DFT results

We ran hybrid DFT (HSE06) on ThSiO4 (I41/amd) and found that its lattice thermal conductivity in HSE06 at 300 K in the best direction is 18.71 W/(m K).